crystal & space group & system & expt. & functional & remark & result \\
\hline
HfO₆RuSr₂ & I4/m & - & - & LAK & - & density of states within about 0.4 eV of the Fermi level 0.240 states/eV per atom; spin polarisation near the Fermi level -99.89 %; largest spin moment on one atom 1.423 μB \\
antiperovskite ZnCo$_{3}$N & - & spin polarisation off & - & RPBE & - & density of states within about 0.4 eV of the Fermi level 1.242 states/eV per atom \\
monoclinic Si$_{8}$C$_{5}$Ge$_{3}$ & Pm, no. 6 & at 10 gigapascals & - & RPBE & - & density of states within about 0.4 eV of the Fermi level 0.180 states/eV per atom \\
Mo3ReS8 & Pmm2 & -1.5% uniaxial strain along [100] & - & PBE+D3(BJ) & - & density of states within about 0.4 eV of the Fermi level 0.229 states/eV per atom; energy relative to the unstrained cell 2.435 meV/atom; uniaxial stress, positive in tension -2.961 GPa \\
ZrTaWC₃ & P3̄m1 & P3̄m1 ordering, 33% unlike pairs & - & DFT-LDA & - & density of states within about 0.4 eV of the Fermi level 0.321 states/eV per atom \\
hexagonal scandium manganese tin silicide (ScMn$_{6}$Sn$_{3}$Si$_{3}$) & P$\bar{6}$m2, no. 187 & +1.2% (0001) biaxial strain & - & DFT (PBEsol) & - & density of states within about 0.4 eV of the Fermi level 0.596 states/eV per atom; spin polarisation near the Fermi level 6.39 %; largest spin moment on one atom 2.072 μB; energy relative to the unstrained cell 3.564 meV/atom; mean in-plane stress, positive in tension 3.402 GPa \\
Mo₂S₈TiW & P-6m2 & - & - & DFT-LDA & - & density of states within about 0.4 eV of the Fermi level 0.151 states/eV per atom \\
Ge2BiGaTe5 & P3m1 & P3m1 order with 40% unlike pairs & - & rev-vdW-DF2 & - & density of states within about 0.4 eV of the Fermi level 0.343 states/eV per atom; energy relative to the P3m1 order with 20% unlike pairs 0.839 meV/atom \\
monoclinic tantalum tungsten selenide (TaWSe$_{4}$) & C2/m, no. 12 & +3% (100) biaxial strain & - & optB88-vdW & doubtful & density of states within about 0.4 eV of the Fermi level 0.459 states/eV per atom \\
Pt4S3Se5 & P3m1 & -1.6% biaxial strain in the (0001) plane & - & DFT-LDA & - & density of states within about 0.4 eV of the Fermi level 0.224 states/eV per atom \\
FeSn2 & I4/mcm & spins alternating (100) planes & FeSn2 (C16 (CuAl2 type), I4/mcm): ordered moment 1.64 μB (for Fe, 5 K) & WC & - & density of states within about 0.4 eV of the Fermi level 0.485 states/eV per atom; largest spin moment on one atom 1.661 μB \\
HfSi5C4Ge2 & Pmm2 & +0.8% biaxial strain in the (100) plane & - & DFT (PBE) & - & density of states within about 0.4 eV of the Fermi level 0.186 states/eV per atom; energy relative to the unstrained cell 1.666 meV/atom; mean in-plane stress, positive in tension 2.237 GPa \\
orthorhombic Ba$_{10}$InAl$_{10}$Pb intermetallic & Pmm2, no. 25 & - & - & DFT (PBEsol) & - & density of states within about 0.4 eV of the Fermi level 0.572 states/eV per atom \\
cubic molybdenum silver telluride (Mo$_{2}$AgTe$_{4}$) & Fd$\bar{3}$m, no. 227 & lattice fixed to that of Cr$_{2}$AgTe$_{4}$ & - & DFT (PBE) & - & density of states within about 0.4 eV of the Fermi level 0.638 states/eV per atom; spin polarisation near the Fermi level 23.03 %; largest spin moment on one atom 2.039 μB \\
Co3Pd2 & I4/mmm & spins alternating (110) planes & - & DFT-LDA & - & density of states within about 0.4 eV of the Fermi level 2.167 states/eV per atom; largest spin moment on one atom 1.372 μB \\
rhombohedral ruthenium cobalt nickel silicide (Ru$_{2}$Co$_{2}$NiSi$_{10}$) & R3m, no. 160 & [0001] axis strained uniaxially by -1.5% & - & DFT (PBE) & - & density of states within about 0.4 eV of the Fermi level 0.360 states/eV per atom; energy relative to the unstrained cell 2.363 meV/atom; uniaxial stress, positive in tension -3.484 GPa \\
monoclinic ordered MoSe$_{0.75}$Te$_{1.25}$ & Pm, no. 6 & - & - & r2SCAN+rVV10 & doubtful: the average over energy may be far from the value at the Fermi level itself, and can even change the other way & density of states within about 0.4 eV of the Fermi level 0.312 states/eV per atom \\
L10 MnPt & - & - & ordered moment 4.3 μB (for Mn, neutron diffraction) & DFT (PBE) & doubtful: the run may have ended in a false, metastable or unconverged electronic or spin state & density of states within about 0.4 eV of the Fermi level 0.587 states/eV per atom; largest spin moment on one atom 3.374 μB \\
TiN & P63/mmc & - & - & r2SCAN meta-GGA & - & density of states within about 0.4 eV of the Fermi level 0.401 states/eV per atom \\
monoclinic thallium titanium sulfide (TlTi$_{5}$S$_{8}$) & C2/m, no. 12 & +2.4% (001) biaxial strain & - & r2SCAN meta-GGA & doubtful: the average over energy may be far from the value at the Fermi level itself, and can even change the other way & density of states within about 0.4 eV of the Fermi level 0.634 states/eV per atom \\
Ti2C & Fd-3m & - & - & WC & - & density of states within about 0.4 eV of the Fermi level 0.533 states/eV per atom \\
monoclinic NiAuAg$_{6}$In$_{4}$ intermetallic & Cm, no. 8 & - & - & r2SCAN meta-GGA & - & density of states within about 0.4 eV of the Fermi level 0.337 states/eV per atom \\
C14 Laves phase Fe$_{2}$Nb & P6$_{3}$/mmc, no. 194 & -1.5% (0001) biaxial strain & - & DFT (PBE) & doubtful & density of states within about 0.4 eV of the Fermi level 1.242 states/eV per atom; spin polarisation near the Fermi level 4.35 %; largest spin moment on one atom 1.016 μB \\
monoclinic cobalt chromium telluride (CoCrTe$_{4}$) & P2$_{1}$/c, no. 14 & - & - & DFT (PBEsol) & doubtful & density of states within about 0.4 eV of the Fermi level 0.540 states/eV per atom; spin polarisation near the Fermi level -37.41 %; largest spin moment on one atom 2.069 μB \\